{"formula": "D024 TiPd₃", "xc": "DFT (r2SCAN)", "ratio of the second-greatest to the greatest of the three principal plasma energies": 0.91, "share of sunlight that a flat surface absorbs [%]": 37, "transmittance of daylight through a film 10 nm thick [%]": 9, "plasmonic quality −ε1/ε2 at 633 nm": 0.00, "reflectance at 633 nm [%]": 68, "contrast of the reflectance between polarisations at 633 nm [points]": 4}
{"formula": "ScTe", "sg": "P63/mmc", "xc": "r2SCAN+rVV10", "formation energy [eV/atom]": -1.35}